{"compound": "GaSe", "system": "sheet, -1.2% biaxial strain in its plane", "method": "LDA", "computed band gap [eV]": 2.27}
{"compound": "GaInO3", "space_group": "R3c", "system": "(0001)-plane biaxial strain: +3%", "method": "MACE-MPA-0 (machine-learned potential)", "energy relative to the unstrained cell [meV/atom]": 21.84, "mean in-plane stress, positive in tension [GPa]": 9.879}
{"compound": "BGaNiO4", "space_group": "Pnma", "method": "r²SCAN", "computed gap between filled and empty bands at the mesh's k-points, which can be wider than the band gap (0 if under 0.1 eV) [eV]": 2.94}
{"compound": "Co6Ge5NiZr", "space_group": "P-6m2", "method": "rev-vdW-DF2", "largest spin moment on one atom [μB]": 0.124}
{"compound": "zinc-blende hafnium(IV) carbide", "space_group": "F-43m", "method": "PBE0@PBE", "remark": "doubtful: the step to a band edge, which was taken from another method's bands, may not hold here", "computed smallest direct gap [eV]": 1.668}
{"compound": "Al3As3Ga4N4", "space_group": "Cm", "method": "MACE-MPA-0 (machine-learned potential)", "remark": "doubtful: it relaxed to a cell whose proportions differ from the given one's by over 8%", "lowest optical phonon at the zone centre (negative if imaginary) [cm⁻¹]": 68.98}
{"compound": "ordered Sc0.6In0.4N", "space_group": "C2/m", "method": "PBE", "computed band gap [eV]": 1.60}
{"compound": "ordered LiTa0.5Nb0.5O3", "space_group": "R3", "system": "(0001)-plane biaxial strain: -0.5%", "method": "PBEsol", "strain normal to the (0001) plane [%]": 0.172}
{"compound": "Hg-1223 (Ba2Ca2Cu3HgO8)", "system": "(100)-plane biaxial strain: -0.75%", "method": "CHGNet 0.3.0 (machine-learned potential)", "energy relative to the unstrained cell [meV/atom]": 0.720, "mean in-plane stress, positive in tension [GPa]": -0.961}
{"compound": "Mn2Ni3Zn", "space_group": "P4/mmm", "method": "PBE", "net moment [μB/atom]": 1.45}
{"compound": "CaCr3Ni4O12", "space_group": "Im-3", "method": "r²SCAN", "largest spin moment on one atom [μB]": 2.850}
{"compound": "ordered GeS0.25Se0.75", "space_group": "Pm", "method": "GLLB-SC", "computed smallest direct gap [eV]": 1.643}